DFT results

With DD-RSH-CAM, we obtain for a Nb substitutional on C (Nb_C) in 4H-silicon carbide (2a site, CN = 4 (Si), d_avg = 1.89 Å) a nearest-neighbour Nb–Si distance, charge state 0 of 2.25 Å, a displacement of Nb from the lattice site in charge state 0 of 1.02 Å, a nearest-neighbour Nb–C distance, charge state -1 of 2.25 Å and a displacement of Nb from the lattice site in charge state -1 of 1.00 Å.